Simulation summary

CsK2Cd3P3 in P63/mcm by r²SCAN → density ρ 3.97 g cm⁻³, formation energy with respect to competing phases 23 meV/atom, E$_{coh}$ 2.21 eV per atom
RbFeSe$_{2}$ in I$\bar{4}$m2, tetragonal by r²SCAN+rVV10 → density ρ 4.65 g cm⁻³, formation energy with respect to competing phases 86 meV/atom, E$_{coh}$ 3.64 eV per atom
EuAu$_{2}$Si$_{2}$ in I4/mmm, tetragonal by PBE → density ρ 10.24 g cm⁻³, formation energy with respect to competing phases -57 meV/atom, E$_{coh}$ 4.00 eV per atom, total density of states (TDOS) at E$_{F}$ 0.55 per eV per atom
SrCu$_{2}$O$_{2}$ in I4$_{1}$/amd, tetragonal by r²SCAN → density ρ 5.61 g cm⁻³, formation energy with respect to competing phases 22 meV/atom, E$_{coh}$ 4.58 eV per atom; vs lab value: density = 5.54 g/cm³ (single crystal, X-ray density, X-ray diffraction)
laurionite-type lead hydroxide iodide by r²SCAN+rVV10 → density ρ 6.83 g cm⁻³, formation energy with respect to competing phases -46 meV/atom, E$_{coh}$ 3.50 eV per atom; vs lab value: density = 6.827 g/cm³ (iodolaurionite, single crystal, 288 K, specific gravity)
MgHgSn$_{2}$F$_{6}$ in C2/c, monoclinic by r²SCAN → density ρ 4.86 g cm⁻³, formation energy with respect to competing phases 53 meV/atom, E$_{coh}$ 3.94 eV per atom
K$_{2}$Co$_{2}$HCl$_{5}$ in Pmm2, orthorhombic by r²SCAN+U+rVV10 → density ρ 3.03 g cm⁻³, formation energy with respect to competing phases 97 meV/atom
Ti2VH7 in Cmcm by PBEsol → density ρ 4.20 g cm⁻³, total density of states (TDOS) at E$_{F}$ 0.34 per eV per atom
(H$_{3}$O)CoF$_{3}$ in R3c, rhombohedral by r²SCAN → density ρ 3.42 g cm⁻³, formation energy with respect to competing phases 30 meV/atom, E$_{coh}$ 3.80 eV per atom
orthorhombic OsB2 in Pmmn by PBE → density ρ 12.70 g cm⁻³, formation energy with respect to competing phases -2 meV/atom, E$_{coh}$ 7.18 eV per atom, total density of states (TDOS) at E$_{F}$ 0.20 per eV per atom; vs lab value: density = 12.83 g/cm³ (orthorhombic, theoretical density)
MnCo$_{3}$ in Fm$\bar{3}$m, cubic by r²SCAN → density ρ 8.36 g cm⁻³, E$_{coh}$ 4.45 eV per atom, total density of states (TDOS) at E$_{F}$ 0.65 per eV per atom
K$_{4}$EuSi$_{2}$Te$_{6}$ in R3, rhombohedral by PBE → density ρ 3.82 g cm⁻³, formation energy with respect to competing phases 12 meV/atom, E$_{coh}$ 3.10 eV per atom
Hg$_{3}$Te$_{2}$I$_{2}$ in I2$_{1}$3, cubic by r²SCAN+D4 → density ρ 7.26 g cm⁻³, formation energy with respect to competing phases -44 meV/atom; vs lab value: Hg3Te2I2 (monoclinic, C2/c): density = 7.508 g/cm³ (calculated from X-ray cell)
Li$_{3}$Ti$_{5}$Al$_{8}$ in P4/mmm, tetragonal by r²SCAN → density ρ 3.06 g cm⁻³, E$_{coh}$ 3.87 eV per atom, total density of states (TDOS) at E$_{F}$ 0.557 per eV per atom
TiMo in Fd$\bar{3}$m, cubic by r²SCAN → density ρ 7.45 g cm⁻³, E$_{coh}$ 5.22 eV per atom, total density of states (TDOS) at E$_{F}$ 1.29 per eV per atom
YbBiO$_{4}$ in P2/c, monoclinic by r²SCAN → density ρ 9.73 g cm⁻³, formation energy with respect to competing phases -21 meV/atom, E$_{coh}$ 4.63 eV per atom
RbMo4O12 in C2/m, no spin by r²SCAN+rVV10 → density ρ 4.19 g cm⁻³, E$_{coh}$ 5.64 eV per atom, total density of states (TDOS) at E$_{F}$ 0.075 per eV per atom
RbF$_{3}$ in R$\bar{3}$m, rhombohedral by r²SCAN → density ρ 2.45 g cm⁻³, formation energy with respect to competing phases 43 meV/atom, E$_{coh}$ 2.36 eV per atom
spinel manganous ferrite by r²SCAN+rVV10 → density ρ 5.11 g cm⁻³, formation energy with respect to competing phases 4 meV/atom, E$_{coh}$ 5.36 eV per atom, total density of states (TDOS) at E$_{F}$ 0.04 per eV per atom; vs lab value: density = 5 g/cm³ (spinel, X-ray density)
Cs$_{2}$RbAg$_{3}$P$_{2}$ in R$\bar{3}$m, rhombohedral by r²SCAN → density ρ 4.89 g cm⁻³, formation energy with respect to competing phases 30 meV/atom, E$_{coh}$ 2.57 eV per atom
MnTi$_{3}$O$_{6}$ in C2/c, monoclinic by r²SCAN+U → density ρ 4.43 g cm⁻³, formation energy with respect to competing phases 29 meV/atom
Li$_{6}$BN$_{3}$ in P6$_{3}$/m, hexagonal by r²SCAN → density ρ 1.94 g cm⁻³, formation energy with respect to competing phases 79 meV/atom, E$_{coh}$ 3.68 eV per atom
GdPt$_{2}$In in P6$_{3}$/mmc, hexagonal by r²SCAN → density ρ 13.42 g cm⁻³, formation energy with respect to competing phases -26 meV/atom, E$_{coh}$ 5.48 eV per atom, total density of states (TDOS) at E$_{F}$ 0.48 per eV per atom
Ba$_{3}$FeN$_{3}$ in P6$_{3}$/m, hexagonal by r²SCAN → density ρ 5.38 g cm⁻³, total density of states (TDOS) at E$_{F}$ 0.071 per eV per atom